Computed values

r²SCAN gives cerium monocarbide (P63mc) (without spin polarization) an E_f of -0.1 eV/atom. r2SCAN+rVV10 predicts that Cd4Ba9Sb8Te (Pmc21) has a net magnetic moment μ of 0.0 μB/atom. r2SCAN, Reuss's bound at 300 K predicts that IrNaCs2F6 (Fm-3m) has a bulk modulus in the Reuss approximation at T = 300 K from the r2SCAN meta-GGA of 37.7 GPa. r²SCAN predicts that Pd3EuSe4 (Pm-3n) has a compression modulus of 89 GPa. HSE06 gives HgCa2Si (Fm-3m) a theoretical min. direct gap of 0.11 eV. r²SCAN gives MnY2O5 (C2/m) a compression modulus of 152 GPa. r²SCAN gives Hf2ON2 (P1) a static relative permittivity of 25. r2SCAN+rVV10 predicts that the (10-11) surface of ZnIn22SnO32 (R3m) has a specific surface energy of 0.8 J m-2. evGW0 from r2SCAN gives Be2PN3 (Cc) a lowest direct quasiparticle bandgap at the evGW₀ level of 5.98 eV. r2SCAN+rVV10 predicts that the (012) surface of Cs4HgCdSn2 (P-1) has a specific surface energy of 0.2 J m-2. r²SCAN gives SnFe8 (R-3) an E_f of 0.0 eV/atom. r²SCAN gives CdZnInSbTe2 (Cc) an electronic dielectric permittivity εel (r2SCAN meta-GGA) of 9.64. linear response in r2SCAN predicts that NaC6 (P6/mmm) (spin-orbit: if heavy) has an electron-phonon coupling strength of 0.77. PBEsol gives Zn2Sc (P63/mmc) a G of 56 GPa and an elastic modulus of 139 GPa. Experiment gives BN (P63/mmc) a band gap of 6.4 eV (hexagonal, approximate). an optimally tuned hybrid gives boron nitride (P63/mmc) a theoretical band gap of 6.7 eV. r2SCAN+rVV10 gives a (10-14) slab of SnSeS (P-3m1) a specific surface energy of 0.4 J m-2.